Computed values

LiGeNO (R3m) / TASK (remark: doubtful) / hole mass (harmonic mean over directions): 1.485 m_e
K2TiTeO6 (Fm-3m) / MGGAC (remark: doubtful) / hole mass (harmonic mean over directions): 1.296 m_e
CdHg4S3Te2 (Cm) / DFT-HSE06 (remark: doubtful: the gap is so narrow that the bands may be inverted) / hole mass (harmonic mean over directions): 0.071 m_e
LaHgO6I (P312) / MS1 / hole mass (harmonic mean over directions): 3.511 m_e
MgHgF4 (P4/mmm) / AK13 (remark: doubtful) / hole mass (harmonic mean over directions): 2.863 m_e
LiYCl4 (C2/m) / rVV10 (remark: doubtful) / hole mass (harmonic mean over directions): 1.602 m_e
ScGe2SbSe4S (Cm) / DFT (LDA) / hole mass (harmonic mean over directions): 0.181 m_e
Al3NPAs (Imm2) / DFT (LDA) (remark: doubtful) / hole mass (harmonic mean over directions): 0.328 m_e